Simulation summary

Crystal, Theory, Remark, 0 K dissociation energy [eV]
gas-phase dissociation HfCp(OH)⁺ → HfCp⁺ + OH, ωB97M-V//ωB97X-D3(BJ), not checked against measurements; a ground state's spin is unsure; spin-contaminated, 5.62
gas-phase dissociation GaMe(SH)⁺ → Ga(SH) + CH3⁺, ωB97M-V//ωB97X-D3(BJ), not checked against measurements, 4.27